Calculated properties

## molybdenum phosphide (MoP2) [Pa-3, cubic]
DFT (PBEsol) results
V/N: 17.2 Å^3/atom

## tungsten nickel gallium sulfide (W4NiGaS8) [F-43m, cubic]
hybrid DFT (HSE06) results
formation enthalpy: -0.66 eV per atom

## Hf4FeIr3 [I4/mmm]
SevenNet-0 (machine-learned potential) results
elastic constant C11: 181.5 GPa
elastic constant C12: 131.4 GPa
elastic constant C13: 172.6 GPa
elastic constant C33: 180.1 GPa
elastic constant C44: 15.98 GPa

## copper indium tungsten oxide (CuInW2O8) [C2/c, monoclinic]
DFT (r2SCAN) results
hole effective mass (harmonic mean over directions): 1.885 m₀